Simulation summary

Calculations on a Zn atom (bonded to 5 O at 2.00 to 2.19 Å) in amorphous In-Zn-O with In:Zn = 1:5 (quenched sample no. 2, free of defects) with HSE06 on r2SCAN geometries (remark: such values missed their lab check; a learned potential made the glass) yield a ⁶⁷Zn quadrupole coupling constant (C_Q) of -9.3 MHz. Calculations on the Br⁻ + PBr₂⁺ ion-pair channel of gas-phase PBr₃ under electron impact with r2SCAN-D4//ωB97X-D3(BJ) (remark: not checked against measurements) yield a minimum energy thermochemically required for the reaction at 0 K of 7.71 eV. Calculations on a free pair of neutral phosphorus and antimony atoms (collision: head-on, energy: CM frame, electronic state: lowest found) with scalar-relativistic MP2 (remark: not checked against measurements) yield a classical turning point at 1 eV of 1.758 Å, a classical turning point at 3 eV of 1.695 Å, a classical turning point at 10 eV of 1.554 Å, a classical turning point at 30 eV of 1.345 Å, a classical turning point at 100 eV of 1.053 Å and a classical turning point at 300 eV of 0.806 Å. With r2SCAN+rVV10, we obtain for 1,3-dimethylimidazol-2-ylidene adsorbed on bare θ-TaN(0001), ending in Ta (coverage 1.12 per nm², intact) (remark: the surface is metastable, as it has a lower form) a net atoms-in-molecules (Bader) charge on the adsorbate of -1.71 e and an adsorbate-induced work-function shift, Δφ of -1.68 eV. With LAK on r2SCAN geometries, we obtain for an O atom (neighbours Zn at 1.93 Å (which has 4 O), Zn at 1.94 Å (4 O), Zn at 1.97 Å (4 O), Zn at 1.97 Å (4 O); 2.82 Å from the defect) at an O vacancy (charge 0; the missing O was bonded to 1 In and 3 Zn; nearest metals Zn at 1.7 Å, In at 1.9 Å, Zn at 2.1 Å, Zn at 2.4 Å and Zn at 3.2 Å) in amorphous In-Zn-O with In:Zn = 1:3 (remark: such values missed their lab check; a learned potential made the glass; it may ionize in a larger cell; the sign means little, as η is near 1) a ¹⁷O C_Q of -2.48 MHz and an electric-field-gradient (EFG) asymmetry η of 0.88. Calculations on one P atom captured by the Al monovacancy in cubic ruthenium aluminide in Pm3̄m, no. 221 (P with 8 Ru and 6 Al neighbors) with PBEsol on rescaled r2SCAN geometries (remark: not checked against measurements; the lone vacancy reconstructs, with one Ru atom moved from its own site to a site of Al) yield a vacancy trapping energy of interstitial phosphorus neglecting zero-point energy (positive when trapping is favorable) of 7.05 eV and a vacancy trap binding energy for the phosphorus interstitial (attraction positive, r2SCAN ZPVE included) of 7.09 eV. With scalar-relativistic ωB97M-V, we obtain for a free pair of neutral potassium and iodine atoms (lowest-lying state found, measured from the free-atom dissociation limit) (remark: not checked against measurements) an interaction potential at an internuclear distance of 2 Å of 4.199 eV, an interaction potential at an internuclear distance of 2.2 Å of 0.327 eV, an interaction potential at an internuclear distance of 2.4 Å of -1.798 eV and an interaction potential at an internuclear distance of 2.6 Å of -2.888 eV. With harmonic transition-state theory on RPBE//rev-vdW-DF2, we obtain for the surface step RuH(PF₃)₄(ads) → Ru(PF₃)₄(ads) + H(ads) on CsCl-structured RuSi(110) with mixed Ru/Si termination (remark: only an estimate, as no saddle converged) a log10(k_f/s⁻¹) at 200 °C of 4.1, a log10(k_f/s⁻¹) at 300 °C of 5.6, a log10(k_f/s⁻¹) at 400 °C of 6.7 and a log10 of the site-normalized backward rate constant in s⁻¹ at unit coverages, 300 °C of 4.5. Calculations on TaCl5 adsorbed on fluorinated wurtzite ZnO(10-10), with 11.9 F per nm² (coverage 0.75 per nm², intact) with r2SCAN+rVV10 (remark: not checked against measurements; the surface is metastable, as it has a lower form; at best metastable, as a reacted form is lower in r2SCAN+rVV10; a bond of the surface opens) yield an adsorption energy (negative if bound) of -1.67 eV. With r2SCAN+rVV10, we obtain for the reaction N-Hf(NEtMe)3* + N2H4 → N-Hf(NEtMe)2(NHNH2)* + HNEtMe (co-reactant's ligand exchange; following N-H* + Hf(NEtMe)4 → N-Hf(NEtMe)3* + HNEtMe; the grafted Hf is bonded to one NH and one NH2 of the surface) on NH₂/NH-terminated β-Si₃N₄(0001) (6.0 NH₂ nm⁻², 6.0 NH nm⁻²) (in-plane supercell area 1.50 nm²) a ΔZPE‡ (transition state minus adsorbed state) of -0.16 eV, a zero-point correction to E_TS, with the separated reactants as the zero of energy of -0.12 eV, a zero-point vibrational energy (ZPVE) correction to the adsorption energy of the reactant before it reacts of 0.04 eV and a ΔZPE of reaction (separated reactants → separated products) of 0.00 eV. Calculations on the gas-phase proton-transfer reaction SnCl₂ + CH₃OH → Sn(CH₃O)Cl + HCl with PW6B95-D3(BJ)//ωB97X-D3(BJ) yield an enthalpy of reaction at 298 K of 52.9 kJ mol⁻¹. With RPBE//r2SCAN+rVV10, we obtain for the reaction OH* + MeSO3H → O3SMe* + H2O (surface group's replacement) on hydroxylated MgO(111) at a bridging OH density of 13.1 nm⁻² (in-plane supercell area 0.91 nm²) (remark: not checked against measurements; a higher saddle may lie on the way; a lower path may exist; the saddle covers only a later part of the step; the saddle may be that of another motion) an activation barrier relative to the start of the reaction pathway of 0.44 eV, a relative energy of the transition state (zero = separated reactants) of -0.43 eV and a reverse barrier relative to an intermediate state of 0.08 eV. With LAK, we obtain for ScCo2Si2 in I4/mmm (r2SCAN structure) a ballistic-limit conductance per cross-sectional area, current crossing the (001) plane of 0.625 ×10¹⁵ S/m², a ballistic-limit conductance per cross-sectional area, current crossing the (100) plane of 0.452 ×10¹⁵ S/m², a ballistic-limit conductance per cross-sectional area, current crossing the (110) plane of 0.434 ×10¹⁵ S/m², a ballistic-limit conductance per cross-sectional area, current crossing the (101) plane of 0.478 ×10¹⁵ S/m² and a ballistic-limit conductance per cross-sectional area, current crossing the (111) plane of 0.458 ×10¹⁵ S/m². Calculations on single Ni atom on suspended single-layer 1H-WSe₂ with one V_Se in the top face with r2SCAN+rVV10 (remark: not checked against measurements; the path crosses beside the opening) yield an E_b(top→bottom) through the sheet, referenced to the landing site of 2.89 eV and an E_b(bottom→top) through the sheet, referenced to the landing site of 1.16 eV. With ωB97X-D3(BJ), we obtain for the gas-phase proton-transfer reaction MoCl₄ + CH₃OH → Mo(CH₃O)Cl₃ + HCl a distance between the newly bonded Mo and O atoms in the first product of 1.82 Å, a Mayer bond order of the first product's new molybdenum–oxygen bond of 1.06, a Hirshfeld charge q(Mo) in the first product of 0.68 e, a d(H–Cl) of the new bond in the second product of 1.28 Å and a H-Cl Mayer BO (bond formed, product 2) of 0.99. With r2SCAN+rVV10//rev-vdW-DF2, we obtain for C–H bond cleavage in adsorbed cyclopentadienyl to give cyclo[CCHCHCHCH]* + H* on Co/Si-terminated CoSi(100) (remark: not checked against measurements; the slab's lower magnetic state isn't used) a reaction energy with each species adsorbed separately of 0.24 eV. Calculations on a Si atom (bonded to 1 O at 1.60 Å and 2 Si at 2.28 to 2.30 Å; 0.0 Å from the defect's centre; 1.0 Å into the Si from the Si/SiO2 interface at the channel's lower face) at a Si dangling bond (backed by two Si and one O) (charge +1; 1.0 Å into the Si from the Si/SiO2 interface at the channel's lower face) in a stack of Al-doped HfO₂/SiO₂ gate stack on Si(001) with DFT-HSE06 (remark: one small model of the interface) yield an IAO atomic charge of silicon in the electronic ground state of 0.85 e. With optB88-vdW//rev-vdW-DF2, we obtain for the reaction H2* → 2 H* on Al-terminated θ-CuAl2(001) precovered with 15.7 Al per nm² (slab cell with a surface area of 1.46 nm²) (remark: not checked against measurements; a stray imaginary mode, so a lower structure may lie near) a reaction energy with each species adsorbed separately of -0.17 eV. Calculations on gaseous RhCp(PF3) (name: (cyclopentadienyl)(trifluorophosphine)rhodium) with ωB97M-V//ωB97X-D3(BJ) (remark: a ground state's spin is unsure) yield a spin degeneracy of the electronic ground state of 1. With HSE06 (partly with r2SCAN force constants) + T-matrix and Boltzmann transport, we obtain for Ta replacing B in zincblende boron phosphide in F4̄3m, no. 216 (charge state +2, off-center Ta, free-carrier scattering neglected, defect concentration 1×10²⁰ cm⁻³) (remark: the same calculation in r2SCAN missed its lab check on dopants that give free carriers; from a small supercell, whose images affect the defect strongly) a κ_lat at room temperature with boundary scattering (L = 20 nm) of 24.1 W m-1 K-1, a κ_lat at room temperature with boundary scattering (L = 100 nm) of 46.6 W m-1 K-1 and a κ_lat at room temperature with boundary scattering (L = 1000 nm) of 65.9 W m-1 K-1. With optB88-vdW//rev-vdW-DF2, we obtain for Si2Cl6 adsorbed on Si-terminated ZrSi2(021) (axes c < a < b) (remark: the same calculation in rev-vdW-DF2 missed its lab check on binding energies) a G_ads (harmonic), 10 Pa, 200 °C of 0.62 eV, a G_ads (harmonic), 10 Pa, 300 °C of 0.88 eV and a G_ads (harmonic), 10 Pa, 400 °C of 1.13 eV. With r2SCAN+rVV10, we obtain for the reaction O-H* + GaMe3 → O-GaMe2* + CH4 (first ligand exchange) on hydroxylated rutile SnO2(110), with 4.7 terminal OH and 4.7 bridging OH per nm² (1.29 nm² cell) (remark: sensitive to the slab's thickness) a Ga–O distance for the bond formed in the reaction, in the product of 1.95 Å. With DFT-r2SCAN, we obtain for an O atom (bonded to 3 In; 3.91 Å from the defect) at an O vacancy holding two H (charge 0; as two H on metals; the missing O was bonded to 2 In and 1 Ga; nearest metals Ga at 1.9 Å, In at 2.1 Å, In at 2.2 Å, Ga at 3.6 Å and In at 3.7 Å) in amorphous In-Ga-O with In:Ga = 1:1 (remark: not checked against measurements; a learned potential made the glass; with the core hole its sign may differ) a ΔE_B(O 1s, initial state) with respect to the pristine-film O average of -0.50 eV and an O 1s binding energy shift without final-state effects, relative to the same atom in the absence of the defect of -0.02 eV. With ωB97M-V//ωB97X-D3(BJ), we obtain for gaseous ZnH(NH2) (name: amidohydridozinc) (remark: not checked against measurements; more diffuse functions might bind the anion more; the ion is at best metastable) an electron affinity E(optimized neutral) − E(optimized anion) of -0.42 eV and a vertical detachment energy of the anion of 0.18 eV. Calculations on the gas-phase dissociative electron attachment e⁻ + Si(iPr)4 → Si(iPr)3 + iPr⁻ with PBE0-D3(BJ)//ωB97X-D3(BJ) (remark: not checked against measurements) yield a minimum energy thermochemically required for the reaction at 0 K of 3.68 eV. Calculations on the reaction Rh(acac)(cod)* + O* → Rh(CH3C(O)CHC(CH2)O)(cod)* + OH* on Rh(211) (acac: acetylacetonate, cod: 1,5-cyclooctadiene) with harmonic transition-state theory on RPBE//rev-vdW-DF2 yield a base-10 logarithm of the per-site forward rate constant in s⁻¹ at 200 °C and unit coverages of 2.3, a base-10 logarithm of the per-site forward rate constant in s⁻¹ at 300 °C and unit coverages of 4.1, a base-10 logarithm of the per-site forward rate constant in s⁻¹ at 400 °C and unit coverages of 5.4 and a log10 of the site-normalized backward rate constant in s⁻¹ at unit coverages, 300 °C of -2.5. Calculations on a free-standing (101) film of 6 cation layers cut from rutile (P42/mnm) TiO2 (2×1 cell, with 1 NH3 taken up on each face per 50 Å² cell) with LDA on r2SCAN+rVV10 geometries (remark: not checked against measurements; these methods wrongly put other TiO2 phases below rutile) yield an energy with respect to bulk rutile (P42/mnm) and gas-phase NH₃ at 0 K of 211.3 meV per cation. With DFT-r2SCAN, we obtain for interfacial Cl at coincident Mo(110)/w-AlN(0001̄) (N-terminated) (one solute per 0.84 nm² of interface, lattice-matched at 6:5 surface cells with a 19.5° twist, mismatch strain of 1.4% and -0.6% taken up by AlN) (remark: not checked against measurements; an idealized interface, with no sites tried inside the AlN) a lowest segregation energy, referenced to a substitutional site in bulk Mo (negative values favour segregation) of -2.85 eV. Calculations on H replacing O in trigonal yttrium oxyfluoride with DFT-HSE06 yield a d_min(H–Y), q = -1 of 2.25 Å and a displacement of H from the lattice site in charge state -1 of 1.88 Å. With DFT-HSE06, we obtain for N in an interstitial position in gallium arsenide (most stable configuration on the diffusion path) (remark: the same calculation in r2SCAN missed its lab check) a relaxation volume in charge state 0 of 11.0 Å^3. Calculations on the reaction MoO2Cl2* → MoOCl2* + O* on Mo/Si-terminated tetragonal MoSi2(110) with harmonic transition-state theory on r2SCAN+rVV10//rev-vdW-DF2 (remark: the same calculation in rev-vdW-DF2 missed its lab check on barriers; it probably has a faster way to split) yield a log10(k_f/s⁻¹) at 200 °C of 9.9, a log10(k_f/s⁻¹) at 300 °C of 10.5, a log10(k_f/s⁻¹) at 400 °C of 10.9, a log10 of the site-normalized backward rate constant in s⁻¹ at unit coverages, 300 °C of 7.0 and a log10 of the reactive sticking probability at 300 °C of 0.0. Calculations on bilayer HfS₂ (antiparallel, AbC AcB stacking) (sites labeled bottom to top, uppercase for anions, external vertical electric field D/ε0, upward taken as positive, frozen geometry) with rev-vdW-DF2 (remark: not checked against measurements) yield a slope of the potential step versus applied field (out-of-plane electronic polarizability per unit area divided by ε_0) of 9.53 Å.